Simulation summary

Formula  Symmetry  Functional  Result
Ba2HfS4  I4/mmm  HSE  computed E<sub>g</sub> (direct) 1.78 eV
HfNa<sub>2</sub>F<sub>6</sub>  P-31m  HSE06, on the structure from r2SCAN  electronic contribution to the relative permittivity at the HSE06 level 1.95